{"compound": "AlH3I adsorbed on Al-terminated θ-CuAl2(001)", "method": "r2SCAN+rVV10//rev-vdW-DF2", "remark": "the same calculation in rev-vdW-DF2 missed its lab check", "formation energy relative to Al(s), HI(g) and H2(g) [eV]": -2.67}
{"compound": "low-density a-SiO2", "system": "one He atom, at the bottleneck of one simulation cell, centered 3.31 Å from the nearest atom of the unperturbed glass, shortest guest–host contact He···O 3.30 Å", "method": "r2SCAN+rVV10", "remark": "not checked against measurements; the glass is a bond-switching model; the top is approximate, as no saddle converged", "gas permeation barrier, taken as the maximum insertion energy along the easiest path through the glass with respect to the free gas [eV]": -0.02, "migration energy Em (deepest site to the peak of the lowest-barrier path across the glass) [eV]": 0.01, "zero-point energy correction to the permeation barrier [eV]": 0.01}
{"compound": "Si(100)-(2×1):Cl with one Cl per dimer atom", "system": "etch step (*Si)2SiCl2 + HF(g) → (*Si)SiCl2F + *SiH (HF breaking the Si-Si back bond; once the site has reacted with 1 Cl2), 1.18 nm² surface cell", "method": "transition-state theory on RPBE//r2SCAN+rVV10", "remark": "r2SCAN+rVV10 missed its lab check on barriers; includes the strain of a crowded layer", "base-10 logarithm of the reaction rate in s⁻¹ per unoccupied site, starting from the gaseous reactant at 1 Torr and 25 °C": -22.4, "base-10 logarithm of the reaction rate in s⁻¹ per unoccupied site, starting from the gaseous reactant at 1 Torr and 250 °C": -11.8, "base-10 logarithm of the reaction rate in s⁻¹ per unoccupied site, starting from the gaseous reactant at 1 Torr and 600 °C": -6.0}
{"compound": "Nb", "space_group": "Im-3m", "system": "Nb vacancy at the unstable stacking fault for 1/2[1-11](110) slip", "method": "DFT (r2SCAN)", "relaxation volume at a bulk-like site far from the fault plane [Å3]": -8.0}
{"compound": "amorphous Ga2O3 (a-Ga2O3)", "system": "Ga atom (neighbours O at 1.87, 1.87 and 1.92 Å; H at 1.56 Å; nearest metal Ga at 2.85 Å; 1.56 Å from the defect) at an O vacancy holding one H (charge -1; as H on metal; the missing O was bonded to 3 Ga; nearest metals Ga at 1.5 Å, Ga at 1.7 Å, Ga at 2.2 Å, Ga at 2.9 Å and Ga at 3.4 Å)", "method": "DFT (r2SCAN)", "remark": "such values missed their lab check; a learned potential made the glass; metals trap two of the electrons, and in HSE06 such forms are almost never as stable as charge +1; includes a lasting rearrangement of the glass", "⁷¹Ga quadrupolar coupling constant C_Q [MHz]": -22.2, "ηQ": 0.51}
{"compound": "the gas-phase reaction Si3H8 → SiH3SiH2 + SiH3", "method": "a collision-limit estimate on ωB97M-V//PBE0-D3(BJ) with Lindemann falloff", "remark": "not checked against measurements", "log10 of an upper bound on the rate constant in s⁻¹ at 300 °C, in 100 Pa of N2": -10.2}
{"compound": "gas-phase dissociation Ni(CO)2(SMe2) → Ni(CO)2 + Me2S", "method": "PBE0-D3(BJ)//ωB97X-D3(BJ)", "remark": "not checked against measurements", "bond cleavage energy at 0 K [eV]": 1.17}
{"compound": "C", "space_group": "Fd-3m", "system": "Zn at an interstitial site (Zn_i), electrically neutral", "method": "DFT (PBEsol)", "remark": "from a small supercell, whose images affect the defect strongly", "on-site spring constant k_min of zinc in the most compliant direction [eV/Å²]": 32.0, "on-site force constant of Zn along the intermediate principal axis [eV/Å²]": 32.4, "largest eigenvalue of the on-site force-constant matrix of Zn [eV/Å²]": 54.1}
{"compound": "TiCl4", "space_group": "P21/c", "method": "rev-vdW-DF2", "remark": "has imaginary modes", "minimum Cl-Ti distance [Å]": 2.180}
{"compound": "amorphous Al2O3 with 7.2 OH per nm²", "system": "acetic acid adsorbed, 1.11 nm² cell", "method": "ωB97M-V//r2SCAN+rVV10", "remark": "not checked against measurements; includes a surface proton's move; one patch of a glass that a learned potential made; the slab has a lower form", "non-dissociative adsorption energy (negative if bound) [eV]": -1.42}
{"compound": "bare (0001)-oriented ruthenium surface", "system": "surface Ru atom (bonded to 9 Ru, and to Si of the adsorbate; 0.1 Å below the adsorbate-free surface's top heavy atom) beside reacted Si2Cl6 (split into ClSi (on Ru), 3 × Cl (on Ru) and Cl2Si (on Ru)), surface coverage 0.99 nm⁻²", "method": "r2SCAN on r2SCAN+rVV10 geometries", "remark": "other products may be lower", "Ru Bader charge (ground state) [e]": -0.31, "Bader charge on Ru in the core-hole state, including the charge of the hole [e]": -0.58}
{"compound": "gas-phase ion-pair dissociation e⁻ + Re(O)H → ReO⁺ + H⁻ + e⁻", "method": "CCSD(T)//ωB97X-D3(BJ)", "remark": "not checked against measurements; some of this molecule's thresholds have a large triples correction; a ground state's spin is unsure", "thermochemical threshold Eth(0 K) [eV]": 10.97}